Computed values

MgOF (space group C2/m) by PBE0-1/3 => calculated lowest direct bandgap 8.411 eV
Ag1 Al1 S2 (space group P3m1), +3% biaxial strain in the (0001) plane, other dimensions held by HSE06 => calculated lowest direct bandgap 2.875 eV; vs measured: unstrained Ag1 Al1 S2 (chalcopyrite, I-42d): band gap 3.13 eV
Ge1 O8 Zr3 (space group I-42m) by ωB97X => calculated lowest direct bandgap 11.19 eV
Cl6 Ge1 K1 Li1 (space group F-43m) by LDA+SOC => calculated lowest direct bandgap 1.365 eV